First-principles data

## BiMgVO5 (P21/c), Li on Mg's site, in the growth that favours it most
r²SCAN with HSE06 band edges results
formation energy with Fermi level at valence band top (charge +1): 1.92 eV
formation energy with Fermi level at valence band top (charge 0): 1.97 eV
formation energy with Fermi level at valence band top (charge -1): 2.87 eV

## CaC6 (R-3m), (0001) surface, ending in half a plane of Ca over 6 C
DFT (r2SCAN) results
surface energy: 0.67 J/m2